DFT results

According to TM, ordered Al0.5Ga0.5N (space group Pmc21) (remark: doubtful: it includes the strain energy of another functional's geometry) has a ΔE_mix vs. P63mc AlN and P63mc GaN of 0.139 meV per atom.